Compound & Symmetry & Case & Method & Average nearest-neighbour interatomic distance [Å] & Shortest bond length from Pd to its first coordination sphere [Å] & Maximum distance from Pd to its first-shell neighbors [Å] \\
\hline
Sc2PdSi2 & C2/m & +2.4% uniaxial strain along [001], other dimensions held & r2SCAN & 2.580 & 2.417 & 2.584 \\